{"formula": "IrCu3", "sg": "Pnma", "case": "(010) facet, slab: large", "xc": "BEEF-vdW, on RPBE's structures", "E_ads of H2O (BEEF-vdW) [eV]": -0.26, "E_ads of NH3 (BEEF-vdW) [eV]": -0.59, "BEEF-vdW adsorption energy of H2O relative to that of NH3 [eV]": 0.33}
{"formula": "BiAs", "sg": "R3", "case": "(0001) surface", "xc": "BEEF-vdW, on RPBE's structures", "E_ads of H2O (BEEF-vdW) [eV]": -0.13}